Calculated properties

r²SCAN+rVV10 predicts that a C atom (in a molecule with no bond to the surface; bonded to 2 H, C and S) of intact adsorbed HexSH on a-SiO₂ (4.1 OH/nm²) (at a coverage of 0.69/nm²) (remark: one small patch, and a learned potential made the glass; the surface is metastable, as it has a lower form) has a length of the C–H bond of 1.09 angstrom, an internuclear distance of the carbon-carbon bond of 1.52 angstrom, a length of the C–S bond of 1.83 angstrom and a height relative to the topmost heavy atom of the surface before adsorption of 0.0 angstrom.